Calculated properties

1. (102)-oriented tetragonal Sm3Er2Pt2Pb surface [I-42m]: r2SCAN surface energy 1.05 J/m²
2. Ti2Fe4SnSi [P4/mmm], (312) surface: r2SCAN (remark: may be polar) surface energy 2.20 J/m²
3. TlW3Te3 [P63/m], (21-30) surface: r²SCAN+rVV10 surface energy 0.32 J/m²
4. Mo4Cr4Tc4Si23 [P1], (2-41) surface, no spin: r2SCAN (remark: may be polar) surface energy 2.07 J/m²
5. (111)-oriented orthorhombic BaCa2Ru2O7 surface [Cmc2_1]: r2SCAN surface energy 1.08 J/m²
6. LaSmAl2O6 [Pmn21], (210) surface: r2SCAN surface energy 1.62 J/m²
7. (001)-oriented monoclinic Rb2NaCa4CuI12 surface [C2/m]: r²SCAN+rVV10 surface energy 0.10 J/m²
8. Sc2ZrTaOs4 [P4/mmm], (312) surface: r2SCAN surface energy 2.95 J/m²
9. (101)-oriented orthorhombic TiTaB3 surface [Cmcm]: PBEsol surface energy 3.61 J/m²
10. (10-13)-oriented hexagonal Al2W3N6 surface [P6_322]: r2SCAN (remark: may be polar) surface energy 2.94 J/m²
11. (10-13)-oriented hexagonal NiWN2 surface [P6_3/mmc]: r2SCAN surface energy 2.42 J/m²
12. (10-10)-oriented hexagonal Mn2CoAs3 surface [P6_3/mmc]: r2SCAN surface energy 1.02 J/m²
13. (0001)-oriented trigonal LiCuAl surface [P3m1]: r2SCAN surface energy 0.80 J/m²
14. (10-1)-oriented triclinic TiO2 surface [P-1]: r2SCAN surface energy 0.52 J/m² [experiment: TiO2 (rutile, P42/mnm): mean surface energy 2.2 J/m² (anhydrous surface)]
15. (010)-oriented monoclinic AcRhSi3 surface [C2/m]: r2SCAN surface energy 1.14 J/m²
16. (01-15)-oriented rhombohedral Sr3Ge2Te6 surface [R-3c]: r2SCAN surface energy 0.27 J/m²